{"formula": "non-crystalline InGaZnO4 formed by cooling at 270 kelvin per picosecond", "case": "In atom (neighbours O at 2.10, 2.10, 2.13 and 2.14 Å; H at 2.06 Å; nearest metal Zn at 3.05 Å; 2.06 Å from the defect) at interstitial H (charge 0; as H on metal; nearest metals Zn at 1.8 Å, In at 2.1 Å, In at 2.7 Å, Ga at 3.2 Å and In at 3.5 Å)", "xc": "LAK on r²SCAN geometries", "remark": "a learned potential made the glass; the structure isn't a minimum in HSE06; the isotropic part lacks core polarization; this form is never the stable one in HSE06", "isotropic ¹¹⁵In hyperfine coupling [MHz]": -230, "principal ¹¹⁵In hyperfine value (smallest in size) [MHz]": -195, "principal ¹¹⁵In hyperfine value (middle in size) [MHz]": -245, "principal ¹¹⁵In hyperfine value (largest in size) [MHz]": -251}
{"formula": "non-crystalline In–Ga–Zn oxide with [In]:[Ga]:[Zn] = 2:1:1", "case": "In atom (neighbours O at 2.06, 2.09, 2.13, 2.23 and 2.26 Å; nearest metal Ga at 3.04 Å; 2.41 Å from the defect) at an O vacancy (charge +1; the missing O was bonded to 3 In and 1 Zn; nearest metals In at 1.9 Å, Zn at 2.2 Å, In at 2.3 Å, In at 2.4 Å and Ga at 3.3 Å)", "xc": "LAK on r²SCAN geometries", "remark": "not checked against measurements; a learned potential made the glass; the isotropic part lacks core polarization; this form is never the stable one in HSE06", "isotropic ¹¹⁵In hyperfine coupling [MHz]": 464, "principal ¹¹⁵In hyperfine value (smallest in size) [MHz]": 433, "principal ¹¹⁵In hyperfine value (middle in size) [MHz]": 436, "principal ¹¹⁵In hyperfine value (largest in size) [MHz]": 522}
{"formula": "a-InGaO (In:Ga = 1:1)", "case": "metal with the most spin at an O vacancy holding one H (charge 0; with one electron trapped on metals)", "xc": "r²SCAN", "remark": "not checked against measurements; a learned potential made the glass; this method's Ga and In couplings were 30 to 70% too small in two measured radicals; the isotropic part lacks core polarization; such forms are almost never the stable ones; some sites may ionize in a larger cell", "isotropic ¹¹⁵In hyperfine coupling (mean over 4 sites where that is In) [MHz]": 5788, "isotropic ¹¹⁵In hyperfine coupling (lowest of 4 sites where that is In) [MHz]": 3321, "isotropic ¹¹⁵In hyperfine coupling (highest of 4 sites where that is In) [MHz]": 7643, "scatter (1σ) of the isotropic ¹¹⁵In hyperfine coupling (over 4 sites where that is In) [MHz]": 2056}
{"formula": "non-crystalline In–Ga–Zn oxide with [In]:[Ga]:[Zn] = 2:1:2", "case": "In atom (neighbours O at 2.09, 2.15, 2.24, 2.26, 2.37 and 2.38 Å; nearest metal Ga at 3.11 Å; 5.3 Å from the defect) at an O vacancy (charge +1; the missing O was bonded to 1 In and 2 Ga; nearest metals Ga at 1.7 Å, Ga at 1.9 Å, In at 2.6 Å, Ga at 3.1 Å and Zn at 3.4 Å)", "xc": "LAK on r²SCAN geometries", "remark": "not checked against measurements; a learned potential made the glass; the isotropic part lacks core polarization; this form is never the stable one in HSE06", "isotropic ¹¹⁵In hyperfine coupling [MHz]": 35.0, "principal ¹¹⁵In hyperfine value (smallest in size) [MHz]": 33.2, "principal ¹¹⁵In hyperfine value (middle in size) [MHz]": 33.4, "principal ¹¹⁵In hyperfine value (largest in size) [MHz]": 38.5}
{"formula": "non-crystalline In–Ga–Zn oxide with [In]:[Ga]:[Zn] = 1:2:1", "case": "In atom (neighbours O at 2.08, 2.14, 2.26 and 2.32 Å; H at 2.01 Å; nearest metal Ga at 2.96 Å; 2.01 Å from the defect) at an O vacancy holding one H (charge 0; as H on metal; the missing O was bonded to 1 In, 1 Ga and 1 Zn; nearest metals Ga at 1.8 Å, In at 2.1 Å, Zn at 2.5 Å, Ga at 2.9 Å and Zn at 3.1 Å)", "xc": "LAK on r²SCAN geometries", "remark": "not checked against measurements; a learned potential made the glass; it may ionize in a larger cell; the isotropic part lacks core polarization; this form is never the stable one in HSE06", "isotropic ¹¹⁵In hyperfine coupling [MHz]": 2015, "principal ¹¹⁵In hyperfine value (smallest in size) [MHz]": 1964, "principal ¹¹⁵In hyperfine value (middle in size) [MHz]": 1968, "principal ¹¹⁵In hyperfine value (largest in size) [MHz]": 2115}
{"formula": "amorphous In-Ga-Zn oxide (In:Ga:Zn = 1:3:2)", "case": "In atom (neighbours O at 2.12, 2.16, 2.22, 2.24 and 2.35 Å; nearest metal Zn at 3.05 Å; 1.95 Å from the defect) with the most spin in its sphere at an O vacancy (charge +1; the missing O was bonded to 1 In and 2 Zn; nearest metals In at 2.0 Å, Zn at 2.0 Å, Zn at 2.5 Å, In at 3.4 Å and In at 3.4 Å)", "xc": "r²SCAN", "remark": "not checked against measurements; a learned potential made the glass; this method's Ga and In couplings were 30 to 70% too small in two measured radicals; the isotropic part lacks core polarization; this form is never the stable one in HSE06", "isotropic ¹¹⁵In hyperfine coupling [MHz]": 3169, "principal ¹¹⁵In hyperfine value (smallest in size) [MHz]": 3088, "principal ¹¹⁵In hyperfine value (middle in size) [MHz]": 3092, "principal ¹¹⁵In hyperfine value (largest in size) [MHz]": 3328}
{"formula": "amorphous In-Zn oxide (In:Zn = 1:1)", "case": "In atom (neighbours O at 2.10, 2.11, 2.13, 2.32 and 2.53 Å; nearest metal Zn at 3.10 Å; 2.11 Å from the defect) at an O vacancy (charge +1; the missing O was bonded to 1 In and 2 Zn; nearest metals Zn at 1.7 Å, Zn at 1.9 Å, In at 2.1 Å, Zn at 3.4 Å and Zn at 3.5 Å)", "xc": "LAK on r²SCAN geometries", "remark": "not checked against measurements; a learned potential made the glass; the isotropic part lacks core polarization; this form is never the stable one in HSE06", "isotropic ¹¹⁵In hyperfine coupling [MHz]": 227, "principal ¹¹⁵In hyperfine value (smallest in size) [MHz]": 199, "principal ¹¹⁵In hyperfine value (middle in size) [MHz]": 200, "principal ¹¹⁵In hyperfine value (largest in size) [MHz]": 283}
{"formula": "non-crystalline In–Ga–Zn oxide with [In]:[Ga]:[Zn] = 3:1:1", "case": "In atom (neighbours O at 2.11, 2.15, 2.18 and 2.19 Å; nearest metal Zn at 2.96 Å; 2.11 Å from the defect) at an O vacancy holding one H (charge 0; as H on metal; the missing O was bonded to 3 In; nearest metals In at 1.9 Å, In at 2.1 Å, In at 2.5 Å, Zn at 2.6 Å and In at 3.6 Å)", "xc": "r²SCAN", "remark": "not checked against measurements; a learned potential made the glass; this method's Ga and In couplings were 30 to 70% too small in two measured radicals; the isotropic part lacks core polarization; this form is never the stable one in HSE06", "isotropic ¹¹⁵In hyperfine coupling [MHz]": 1698, "principal ¹¹⁵In hyperfine value (smallest in size) [MHz]": 1627, "principal ¹¹⁵In hyperfine value (middle in size) [MHz]": 1630, "principal ¹¹⁵In hyperfine value (largest in size) [MHz]": 1836}
{"formula": "non-crystalline In–Ga–Zn oxide with [In]:[Ga]:[Zn] = 4:1:1", "case": "In atom (neighbours O at 2.13, 2.17, 2.17, 2.22, 2.24 and 2.38 Å; nearest metal Zn at 2.80 Å; 3.72 Å from the defect) at an O vacancy holding one H (charge 0; as H on metal; the missing O was bonded to 3 In and 1 Zn; nearest metals Zn at 1.6 Å, In at 2.1 Å, In at 2.2 Å, In at 3.6 Å and In at 3.6 Å)", "xc": "r²SCAN", "remark": "not checked against measurements; a learned potential made the glass; this method's Ga and In couplings were 30 to 70% too small in two measured radicals; the isotropic part lacks core polarization; this form is never the stable one in HSE06", "isotropic ¹¹⁵In hyperfine coupling [MHz]": 66.8, "principal ¹¹⁵In hyperfine value (smallest in size) [MHz]": 64.3, "principal ¹¹⁵In hyperfine value (middle in size) [MHz]": 64.6, "principal ¹¹⁵In hyperfine value (largest in size) [MHz]": 71.5}
{"formula": "non-crystalline In–Ga–Zn oxide with [In]:[Ga]:[Zn] = 3:2:1", "case": "In atom (neighbours O at 2.09, 2.09, 2.13, 2.13 and 2.38 Å; nearest metal Ga at 3.03 Å; 2.26 Å from the defect) at an O vacancy (charge +1; the missing O was bonded to 3 In and 1 Ga; nearest metals In at 1.9 Å, In at 2.3 Å, In at 2.5 Å, Ga at 2.8 Å and In at 3.8 Å)", "xc": "LAK on r²SCAN geometries", "remark": "not checked against measurements; a learned potential made the glass; it may ionize in a larger cell; the isotropic part lacks core polarization; this form is never the stable one in HSE06", "isotropic ¹¹⁵In hyperfine coupling [MHz]": 489, "principal ¹¹⁵In hyperfine value (smallest in size) [MHz]": 470, "principal ¹¹⁵In hyperfine value (middle in size) [MHz]": 471, "principal ¹¹⁵In hyperfine value (largest in size) [MHz]": 525}
{"formula": "a-InGaO (In:Ga = 2:1)", "case": "In atom (neighbours O at 2.11, 2.15, 2.18, 2.20 and 2.21 Å; nearest metal In at 3.13 Å; 2.14 Å from the defect) at an O vacancy (charge +1; the missing O was bonded to 3 In and 1 Ga; nearest metals In at 1.9 Å, In at 2.1 Å, Ga at 2.2 Å, In at 2.7 Å and Ga at 3.3 Å)", "xc": "r²SCAN", "remark": "not checked against measurements; a learned potential made the glass; this method's Ga and In couplings were 30 to 70% too small in two measured radicals; the isotropic part lacks core polarization; this form is never the stable one in HSE06", "isotropic ¹¹⁵In hyperfine coupling [MHz]": 835, "principal ¹¹⁵In hyperfine value (smallest in size) [MHz]": 794, "principal ¹¹⁵In hyperfine value (middle in size) [MHz]": 795, "principal ¹¹⁵In hyperfine value (largest in size) [MHz]": 917}
{"formula": "non-crystalline In–Ga–Zn oxide with [In]:[Ga]:[Zn] = 1:1:2", "case": "In atom (neighbours O at 2.12, 2.16, 2.17, 2.21, 2.24 and 2.26 Å; nearest metal Zn at 2.94 Å; 4.4 Å from the defect) at an O vacancy (charge +1; the missing O was bonded to 2 In, 1 Ga and 1 Zn; nearest metals Ga at 1.9 Å, In at 2.1 Å, Zn at 2.5 Å, In at 2.7 Å and Ga at 3.0 Å)", "xc": "r²SCAN", "remark": "not checked against measurements; a learned potential made the glass; this method's Ga and In couplings were 30 to 70% too small in two measured radicals; the isotropic part lacks core polarization; this form is never the stable one in HSE06", "isotropic ¹¹⁵In hyperfine coupling [MHz]": 67.1, "principal ¹¹⁵In hyperfine value (smallest in size) [MHz]": 66.4, "principal ¹¹⁵In hyperfine value (middle in size) [MHz]": 66.7, "principal ¹¹⁵In hyperfine value (largest in size) [MHz]": 68.3}